Computed values

According to r2SCAN shifted to the HSE06 gap, PuSc₃Li₄Se₈ (R3̄m) has a refractive index at 589 nm (E ⊥ c) of 2.87 and a refractive index n in the crystallographic c direction at λ = 589 nm of 2.58.